* gaseous Cr(CO)5(NH3)⁻, in loosely held pieces, anion of: amminepentacarbonylchromium: ωB97M-V//ωB97X-D3(BJ) ground-state spin multiplicity (2S + 1) 2
* gaseous CoH(iPr-amd)⁻, anion of: (N,N'-diisopropylacetamidinato)hydridocobalt: ωB97M-V//ωB97X-D3(BJ) ground-state spin multiplicity (2S + 1) 3